crystal & case & theory & remark & result \\
\hline
Si(111) terminated with one H per outermost Si atom & etch step (*Si)GeH(OH)2 + HF(g) → *SiH + GeHF(OH)2(g) (HF breaking the last Ge-Si back bond), 1.15 nm² cell & transition-state theory on ωB97M-V//r2SCAN+rVV10 & r2SCAN+rVV10 missed its lab check on barriers & log10 of the rate of crossing the barrier in s⁻¹ (from the gas at 1 Torr, per free site, 25 °C) -23.8; log10 of the rate of crossing the barrier in s⁻¹ (from the gas at 1 Torr, per free site, 250 °C) -12.5; log10 of the rate of crossing the barrier in s⁻¹ (from the gas at 1 Torr, per free site, 600 °C) -6.5; log10 of the rate constant of crossing the barrier in s⁻¹ (from the adsorbed state, 25 °C) -20.7; log10 of the rate constant of crossing the barrier in s⁻¹ (from the adsorbed state, 250 °C) -6.4; log10 of the rate constant of crossing the barrier in s⁻¹ (from the adsorbed state, 600 °C) 1.3 \\
(0001)-oriented α-quartz (SiO₂) with surface fluorine at an areal density of 9.7 atoms/nm² & etch step (*O)2SiF2 + CF4(g) → (*O)SiF3 + *OCF3 (CF4 breaking the Si-O back bond), 1.44 nm² cell & transition-state theory on HSE06-D3(BJ)//r2SCAN+rVV10 & r2SCAN+rVV10 missed its lab check on barriers & log10 of the rate of crossing the barrier in s⁻¹ (from the gas at 1 Torr, per free site, 25 °C) -68.6; log10 of the rate of crossing the barrier in s⁻¹ (from the gas at 1 Torr, per free site, 250 °C) -38.7; log10 of the rate of crossing the barrier in s⁻¹ (from the gas at 1 Torr, per free site, 600 °C) -22.6; log10 of the rate constant of crossing the barrier in s⁻¹ (from the adsorbed state, 25 °C) -60.1 \\